N_ad on acac/Mo(110) with an acac areal density of 2.3 nm⁻², 1.75 nm² cell, acac: acetylacetonate
functional: rev-vdW-DF2
remark: the layer has a lower arrangement that the search missed
net Bader charge on the adsorbate: -1.23 e
work function change on adsorption: -0.02 eV
highest harmonic wavenumber of the adsorbate: 535 cm-1

monoclinic zirconia (P2$_1$/c), carbon–carbon defect pair ($\mathrm{C_{O}}$–$\mathrm{C_{O}}$), charge +1, spin 1/2, on the O site with 3 Zr at a mean 2.09 Å and the O site with 3 Zr at a mean 2.09 Å, about C1 symmetry, nucleus: O with 4 Zr at 2.16 to 2.28 Å, 2.97 Å from the atom with the most spin
functional: HSE06
net p spin on the atom (in its PAW sphere): 0.013 electrons

amorphous Ga-Zn-O with Ga:Zn = 2:1, O atom (bonded to 3 Ga; 3.12 Å from the defect) at an O vacancy holding two H (charge 0; as two H on metals; the missing O was bonded to 2 Ga and 2 Zn; nearest metals Ga at 2.2 Å, Ga at 2.4 Å, Zn at 2.5 Å, Zn at 2.6 Å and Ga at 3.6 Å)
functional: r2SCAN
remark: such values missed their lab check; a learned potential made the glass
quadrupole coupling C_Q of ¹⁷O: 6.27 MHz
field-gradient asymmetry η: 0.09

bare W(100), one impact of a neutral 25 eV He atom, incident along the normal, on a line that passes 0.93 Å from W at the top and 1.44 Å from W 1.5 Å below the top, slab at 0 K, depths below the host's highest atom, negative above it
functional: r²SCAN molecular dynamics
remark: one trajectory, not a mean
gain in potential energy (at 0.4 fs): 0.03 eV
gain in potential energy (at 2.2 fs): 0.10 eV
gain in potential energy (at 4.1 fs): 0.28 eV
gain in potential energy (at 6 fs): 1.08 eV
gain in potential energy (at 8 fs): 7.63 eV
gain in potential energy (at 10.4 fs): 6.23 eV

Mg3CdTe4 (P-43m), Ta on Mg's site, an ordered alloy, in the growth that favours it most, with chemical potentials relative to the elements of -0.09 eV for Ta and -1.42 eV for Mg
functional: r²SCAN+rVV10 with HSE06 band edges
remark: not checked against measurements
formation energy with Fermi level at valence band top (charge +2): 0.25 eV
formation energy with Fermi level at valence band top (charge +1): 0.99 eV
formation energy with Fermi level at valence band top (charge 0): 3.23 eV
formation energy with Fermi level at valence band top (charge -1): 5.80 eV
formation energy with Fermi level at valence band top (charge -2): 8.89 eV
formation energy with Fermi level in mid gap: 2.37 eV

an extra Cr atom in hydrogenated amorphous silicon nitride (SiN:H) with 20% H, charge 0, mean over cells' lowest sites
functional: r2SCAN
remark: the glass is a bond-switching model; the guest binds to a flaw of the glass in some cells
Bader charge of Cr: 1.26 e
net spin moment: 4 μB

hydroxylated α-Al$_2$O$_3$ (0001) with a bridging OH density of 15.3 nm⁻², reaction O-H* + (O)2Ta(NtBu)(NEt2)* → (O)3Ta(NtBu)* + HNEt2 (later ligand exchange; following O-H* + Ta(NtBu)(NEt2)3 → O-Ta(NtBu)(NEt2)2* + HNEt2 and then O-H* + O-Ta(NtBu)(NEt2)2* → (O)2Ta(NtBu)(NEt2)* + HNEt2; the grafted Ta is bonded to two O and one OH of the surface), 1.37 nm² supercell
functional: rev-vdW-DF2//r²SCAN+rVV10
remark: not checked against measurements
reaction energy (to the separated products): 0.56 eV
reaction energy (to the adsorbed products, before desorption): -0.46 eV
desorption energy of the gaseous product: 1.02 eV

H-passivated Ge(111) surface with one H bonded to each top-layer Ge, band of the antisymmetric N-C stretch of CH3 bonded to N (3 modes per cell) at the reacting site after the step Ge-H* + Hf(NMe2)4 → Ge-Hf(NMe2)3* + HNMe2, cell area 1.2 nm²
functional: r²SCAN+rVV10
remark: the product may have lower forms
harmonic wavenumber (intensity-weighted mean): 1173 cm-1

gaseous Ru(CO)(tBu-dad), name: carbonyl(1,4-di-tert-butyl-1,4-diazabutadiene)ruthenium
functional: G0W0@ωB97X-D3(BJ)//ωB97X-D3(BJ)
remark: not checked against measurements; a ground state's spin is unsure
binding energy of occupied level 13 (counted from the highest, with levels of like energy grouped): 13.2 eV
binding energy of occupied level 14 (counted from the highest, with levels of like energy grouped): 13.9 eV
binding energy of occupied level 15 (counted from the highest, with levels of like energy grouped): 14.0 eV
binding energy of occupied level 16 (counted from the highest, with levels of like energy grouped): 14.2 eV
binding energy of occupied level 17 (counted from the highest, with levels of like energy grouped): 14.3 eV
binding energy of occupied level 18 (counted from the highest, with levels of like energy grouped): 14.5 eV

β-Ga2O3 (C2/m), Mg on Ga's site, on the 4i site with 6 O neighbours at a mean 2.00 Å
functional: DD-RSH-CAM
remark: the carriers may be the host's own; a charge may not be stable; the host's gap may be too wide; this method missed its lab check
transition level above valence band (+1/0): 1.82 eV
transition level below conduction band (+1/0): 3.90 eV

monoclinic HfO2 (P21/c), Mg on Hf's site next to S on O's site, charge -1, spin 1/2, on the O site with 3 Hf at a mean 2.08 Å, about C1 symmetry, nucleus: Mg with 4 O at 1.95 to 2.21 Å and 1 S at 2.36 Å, part of the defect, 2.36 Å from the atom with the most spin
functional: HSE06
remark: this charge is never the stable one; the isotropic part lacks core polarization
principal ²⁵Mg hyperfine value (smallest in size): -0.27 MHz
principal ²⁵Mg hyperfine value (middle in size): -0.50 MHz
principal ²⁵Mg hyperfine value (largest in size): -1.73 MHz

an O vacancy near the interface of SiO2 on 4H-SiC(1-100), 5.5 Å into the amorphous SiO2 from interface 1, at a site bonded to 2 Si
functional: HSE06
remark: one site in one model; this method missed its lab check
transition level above valence band of 4H-SiC (+2/0): 0.54 eV
transition level below conduction band of 4H-SiC (+2/0): 2.59 eV
transition level above valence band of amorphous SiO2 (+2/0): 2.84 eV
transition level below conduction band of amorphous SiO2 (+2/0): 4.63 eV

wurtzite GaN (P63mc), Zn on Ga's site next to a vacancy of Ga, net spin 3 μB at charge -1 and 2 μB at charge -2
functional: DD-r²SCAN + one-dimensional multiphonon theory with HSE06 coupling
remark: the spin is unsure; the pair isn't bound at some charges; from an extrapolated curve; other routes probably dominate; such values missed their lab check badly, and real capture can be far faster
direct multiphonon capture cross-section at 300 K (electron capture at charge -1): 7.5e-24 cm²

amorphous In-Ga-Zn-O (In:Ga:Zn = 1:4:1), O atom (bonded to 1 In, 2 Ga and 1 Zn at 1.91 to 2.16 Å), quenched structure 6, no defects
functional: r2SCAN
remark: such values missed their lab check; a learned potential made the glass
quadrupole coupling C_Q of ¹⁷O: -1.55 MHz
field-gradient asymmetry η: 0.23

pristine Ru(0001), N atom (bonded to C and Ta, and to Ru of the surface) of intact adsorbed Ta(NtBu)(NEt2)3, adsorbate coverage of 0.63 per nm²
functional: PBEsol ΔSCF on r²SCAN+rVV10 geometries
remark: not checked against measurements
core-level N 1s binding-energy shift (relative to N bonded to C and Ta in gaseous Ta(NtBu)(NEt2)3, after adding the adsorbate-free surface's work function): 0.37 eV

H2O + AlCl2(SbH2)(H2O) reaction yielding AlCl2(OH)(H2O) + SbH3 in water, undissociated molecules at 1 mol/L in pure water, no explicit solvent
functional: LC-ωPBE-D3(BJ)/SMD//B3LYP-D4
remark: checked against only a few measurements
Gibbs energy of reaction at 25 °C: -75.9 kJ/mol

cristobalite-like germanium diselenide (I$\bar{4}$2d), interstitial phosphorus ($\mathrm{P_{i}}$)
functional: HSE06
remark: the guest may have taken a host atom's site
distance from the P atom to its nearest neighbour, Se (charge +1): 2.24 Å

Ge on Ga's site with added H near the interface of Al2O3 on GaN(0001), 3.5 Å deep in GaN, interface 1, Ga-face (0001) GaN/Al$_2$O$_3$
functional: r2SCAN
remark: one site in one model; the passivant doesn't stay bonded at the defect; its depth differs with its charge; not checked against measurements
binding energy (positive if bound) relative to interstitial H 5.1 Å into the GaN (Fermi level at the VBM of GaN): 0.92 eV
binding energy (positive if bound) relative to interstitial H 5.1 Å into the GaN (Fermi level at mid-gap of GaN): 0.92 eV

titanium monosilicide (TiSi) (Pnma), gallium diffusion via vacancies, substituting for Si, with an Si vacancy partner, cell setting b < c < a, rich conditions bounded by the elemental phases or by spontaneous vacancy formation, other compounds neglected
functional: PBEsol on r²SCAN geometries
remark: the same calculation in r2SCAN missed its lab check; diffusion in real samples may be far faster
activation energy of diffusion with equilibrium vacancies (Ti-rich): 4.20 eV
activation energy of diffusion with equilibrium vacancies (Si-rich): 5.91 eV

one-layer AlGaSSe$_2$ sheet isostructural with α-In$_2$Se$_3$, atomic layers Se-Al-S-Ga-Se counted from the bottom, E(AbCaB) − E(polar, fourfold metal below), AbCaB with sixfold metals and centred middle anion in the polar cell
functional: r2SCAN
remark: not checked against measurements; the polar form is unstable
energy relative to the polar form: 455.59 meV per 5-atom cell

gaseous CrO2I2, name: diiododioxochromium
functional: G0W0@ωB97X-D3(BJ)//ωB97X-D3(BJ)
remark: not checked against measurements
binding energy of occupied level 7 (counted from the highest, with levels of like energy grouped): 12.4 eV
binding energy of occupied level 8 (counted from the highest, with levels of like energy grouped): 14.0 eV
binding energy of occupied level 9 (counted from the highest, with levels of like energy grouped): 14.6 eV
binding energy of occupied level 10 (counted from the highest, with levels of like energy grouped): 15.2 eV
binding energy of occupied level 11 (counted from the highest, with levels of like energy grouped): 15.4 eV
binding energy of occupied level 12 (counted from the highest, with levels of like energy grouped): 21.6 eV

•N≡Si2Ga dangling bond with an added F, near the interface of Si$_3$N$_4$ on polar-face GaN, 1.3 Å deep in a-Si$_3$N$_4$ on Ga-face GaN (0001), interface 1
functional: TASK
remark: one site in one model; the glass itself may hold the carrier; a lower structure may be missing; the passivant doesn't stay bonded at the defect; the defect moves or rebonds away from this site; the same calculation in HSE06 missed its lab check
transition level above valence band of GaN (-1/-2): 0.86 eV

anatase-type TiO$_2$ with Ti-site co-doping by 1 Be and 1 W per 16 formula units, lowest-energy configuration found, zero stress, space group P1, axes of the ideal anatase cell with a ≤ b
functional: r²SCAN+rVV10
remark: not checked against measurements; the cell is polar, so this may be a frozen ferroelectric's response; includes local shifts around the defects
ionic polarization from formal charges: 6.4 μC/cm²

clean Cu(110) surface after addition of 2.8 Br/nm², recoil ejection of Br from the surface, single trajectory, topmost Br bonded to 2 Cu atoms of the slab and given 3.941 eV of kinetic energy along the outward normal, 0.72 nm² supercell, T = 0 K
functional: r²SCAN molecular dynamics
gain in potential energy (at 17.18 fs): 0.62 eV
gain in potential energy (at 37.69 fs): 1.54 eV
gain in potential energy (at 62.6 fs): 2.32 eV
gain in potential energy (at 87.82 fs): 2.81 eV
gain in potential energy (at 123.06 fs): 3.05 eV
gain in potential energy (at 158.93 fs): 3.14 eV